{"compound": "Sr(H2PO4)2", "space_group": "P1", "method": "r2SCAN+rVV10", "V/N [Å³/atom]": 10.5}
{"compound": "Rb₃KZn₂F₉", "space_group": "P3̄m1", "method": "r2SCAN", "V/N [Å³/atom]": 15.8}
{"compound": "HfAlSi", "space_group": "Cmcm", "method": "r2SCAN", "V/N [Å³/atom]": 16.9}
{"compound": "TaNi₂Te₂Se", "space_group": "P2₁/m", "method": "r2SCAN+rVV10", "V/N [Å³/atom]": 21.6}
{"compound": "Ag₂Au₅Sb", "space_group": "Cmmm", "method": "r2SCAN", "V/N [Å³/atom]": 18.4}
{"compound": "NaSb(CO₃)(SO₄)", "space_group": "P2₁", "method": "r2SCAN", "V/N [Å³/atom]": 16.4}
{"compound": "NiAl₂Br₈", "space_group": "C2/c", "method": "r2SCAN+U+rVV10", "V/N [Å³/atom]": 29.2}
{"compound": "BiMnSe₃", "space_group": "P2₁/m", "method": "r2SCAN+rVV10", "V/N [Å³/atom]": 25.3}
{"compound": "Tl2CdSnS4", "space_group": "I-42m", "method": "r2SCAN+rVV10", "V/N [Å³/atom]": 25.3}
{"compound": "La3Co3Ag", "space_group": "P63/m", "method": "r2SCAN", "V/N [Å³/atom]": 23.7}
{"compound": "RbNa₂(O₂)₂", "space_group": "P1", "method": "r2SCAN", "V/N [Å³/atom]": 15.1}
{"compound": "Hf₃Zr₂Si₄", "space_group": "P2₁/c", "method": "r2SCAN", "V/N [Å³/atom]": 18.0}
{"compound": "Fe3Co", "space_group": "Immm", "method": "r2SCAN", "V/N [Å³/atom]": 11.5}
{"compound": "Y₆Mg₂₃Bi", "space_group": "Fm3̄m", "method": "r2SCAN", "V/N [Å³/atom]": 24.8}
{"compound": "Tl₂PbI₄", "space_group": "C2/m", "method": "r2SCAN+rVV10", "V/N [Å³/atom]": 40.9}
{"compound": "RbBiCrCl₆", "space_group": "C2", "method": "r2SCAN+U+rVV10", "V/N [Å³/atom]": 31.3}
{"compound": "Ce₃VO₆", "space_group": "R3̄", "method": "r2SCAN+U", "V/N [Å³/atom]": 15.1}
{"compound": "CmI₂Br", "space_group": "C2/m", "method": "r2SCAN+rVV10", "V/N [Å³/atom]": 42.2}
{"compound": "TiFeIrZn", "space_group": "I4̄m2", "method": "r2SCAN", "V/N [Å³/atom]": 13.8}
{"compound": "Nb₂Pd₉Cu", "space_group": "P4/mmm", "method": "r2SCAN", "V/N [Å³/atom]": 14.9}
{"compound": "Ba₂Pd₃PtIn₄", "space_group": "P4̄m2", "method": "r2SCAN", "V/N [Å³/atom]": 24.7}
{"compound": "Ac₃CuGa₂O₉", "space_group": "P3̄m1", "method": "r2SCAN", "V/N [Å³/atom]": 12.2}
{"compound": "NiCu2", "space_group": "Cmcm", "method": "r2SCAN", "V/N [Å³/atom]": 11.1}
{"compound": "Ba₃Rh₄Si₁₆", "space_group": "I4/mmm", "method": "r2SCAN", "V/N [Å³/atom]": 18.6}